DFT results

When MoO2Cl2 on a (2×2)-O overlayer at hcp hollows on Ru(0001), θ_O = 1/4 ML (coverage 0.99 per nm², reacted: split into MoO2Cl (on O and Ru) and Cl (on Ru), 1 Mo-Cl bond opened) is calculated with r2SCAN+rVV10 (remark: not checked against measurements; other products may be lower), the reactive adsorption energy from the gas (negative if exothermic) is -2.73 eV. When ZnMe2 adsorbed on bare wurtzite ZnO(10-10) (coverage 0.75 per nm², reacted: split into ZnCH3 (on O) and CH3 (on Zn), 1 Zn-C bond opened) is calculated with RPBE-D3//r2SCAN+rVV10 (remark: not checked against measurements; other products may be lower), the reactive adsorption energy from the gas (negative if exothermic) is -1.34 eV. We ran rev-vdW-DF2//r2SCAN+rVV10 on MoO2Cl2 adsorbed on H-terminated Si(111), with one H on each top Si atom (coverage 0.87 per nm², reacted: split into MoOCl2 (on H and Si) and O (on Si), 1 Mo-O bond opened) (remark: not checked against measurements; other products may be lower) and found that its reactive adsorption energy from the gas (negative if exothermic) is -0.18 eV. When Si2H6 on the bare p(2×2)-reconstructed Ge(100) surface with buckled dimers (coverage 0.78 per nm², reacted: split into 2 × SiH3 (on Ge), 1 Si-Si bond opened) is calculated with rev-vdW-DF2//r2SCAN+rVV10 (remark: the same calculation in r2SCAN+rVV10 missed its lab check; other products may be lower), the reactive adsorption energy from the gas (negative if exothermic) is -1.62 eV. We ran rev-vdW-DF2//r2SCAN+rVV10 on XeF2 adsorbed on amorphous Si3N4 with 4.3 NH2 and 4.3 NH per nm² (coverage 0.86 per nm², reacted: split into Xe (unbound) and 2 × F (on Si), 2 Xe-F bonds opened) (remark: not checked against measurements; one small patch, and a learned potential made the glass; the surface is metastable, as it has a lower form; other products may be lower) and found that its reactive adsorption energy from the gas (negative if exothermic) is -4.79 eV. We ran ωB97M-V//r2SCAN+rVV10 on EtSH adsorbed on bare amorphous InGaZnO4 (coverage 0.86 per nm², reacted: split into C2H5S (on Zn) and H (on O), 1 S-H bond opened) (remark: not checked against measurements; one small patch, and a learned potential made the glass; other products may be lower) and found that its reactive adsorption energy from the gas (negative if exothermic) is -2.28 eV. We ran rev-vdW-DF2 on SiH2I2 adsorbed on bare Mo(110) (coverage 0.89 per nm², reacted: split into Si (on Mo), 2 × H (on Mo) and 2 × I (on Mo), 2 Si-H and 2 I-Si bonds opened) (remark: the same calculation in r2SCAN+rVV10 missed its lab check) and found that its reactive adsorption energy from the gas (negative if exothermic) is -6.68 eV. When AlMe2(OiPr) adsorbed on bare W(110) (coverage 0.88 per nm², reacted: split into AlC4H10O (on W) and CH3 (on W), 1 Al-C bond opened) is calculated with vdW-DF2 (remark: the same calculation in r2SCAN+rVV10 missed its lab check; counts from the monomer, though the vapour can be largely dimers; other products may be lower), the reactive adsorption energy from the gas (negative if exothermic) is -1.65 eV. We ran ωB97M-V//r2SCAN+rVV10 on CF2/Cl/Si0.5Ge0.5(100)-(2×1) with 1 ML Cl, i.e. one Cl per surface dimer atom (coverage 0.82 per nm², reacted: its C on 1 Ge and 1 Si, inserted into a surface bond, and in the surface 1 Ge-Si bond opened) (remark: not checked against measurements; one random arrangement of the alloy; other products may be lower) and found that its reactive adsorption energy from the gas (negative if exothermic) is -2.03 eV. When AlMe2Cl adsorbed on GaN(10-10), with one F on each top Ga and one H on each top N (coverage 1.01 per nm², reacted: split into AlCH3FCl (with F from the surface, on F) and CH3 (on Ga), 1 Al-C bond opened) is calculated with HSE06-D3//r2SCAN+rVV10 (remark: not checked against measurements; counts from the monomer, though the vapour can be largely dimers; other products may be lower), the reactive adsorption energy from the gas (negative if exothermic) is -2.65 eV. We ran rev-vdW-DF2//r2SCAN+rVV10 on 1,3-dimethylimidazol-2-ylidene adsorbed on amorphous SiO2 with 4.1 OH per nm² (coverage 0.69 per nm², reacted: C5H9N2 (with H from the surface, unbound)) (remark: the same calculation in r2SCAN+rVV10 missed its lab check; one small patch, and a learned potential made the glass; the surface is metastable, as it has a lower form; other products may be lower) and found that its reactive adsorption energy from the gas (negative if exothermic) is -2.23 eV. When SiH2Cl2 adsorbed at a hydroxylated β-Ga2O3(010) surface with 5.8 singly coordinated and 5.8 bridging OH per nm² (coverage 0.73 per nm², reacted: split into SiH2Cl (on O) and Cl (on Ga), 1 Si-Cl bond opened) is calculated with HSE06-D3//r2SCAN+rVV10 (remark: not checked against measurements; other products may be lower), the reactive adsorption energy from the gas (negative if exothermic) is -1.76 eV. We ran HSE06-D3//r2SCAN+rVV10 on a substrate-free MoS2 monolayer with sulfur vacancies on 1/16 of its top-face S sites and adsorbed O3 (coverage 0.72 per nm², reacted: split into O (on Mo) and O2 (unbound), 1 O-O bond opened) (remark: not checked against measurements; other products may be lower) and found that its reactive adsorption energy from the gas (negative if exothermic) is -6.29 eV. We ran RPBE-D3//r2SCAN+rVV10 on F2 on clean monoclinic ZrO2(-111) (coverage 0.75 per nm², reacted: split into 2 × F (on Zr), 1 F-F bond opened) (remark: not checked against measurements) and found that its reactive adsorption energy from the gas (negative if exothermic) is -3.55 eV. We ran ωB97M-V//r2SCAN+rVV10 on TMA on the clean Cu2O(111) surface (coverage 0.81 per nm², reacted: split into AlCH3 (on O), CH3 (on O) and CuCH3O (with CuO from the surface, unbound), 2 Al-C bonds opened) (remark: not checked against measurements; counts from the monomer, though the vapour can be largely dimers; other products may be lower) and found that its reactive adsorption energy from the gas (negative if exothermic) is -3.54 eV. When SiH3Cl adsorbate on the clean (111) surface of rhodium (coverage 1.01 per nm², reacted: split into SiCl (on Rh) and 3 × H (on Rh), 3 Si-H bonds opened) is calculated with rev-vdW-DF2 (remark: the same calculation in r2SCAN+rVV10 missed its lab check), the reactive adsorption energy from the gas (negative if exothermic) is -3.73 eV.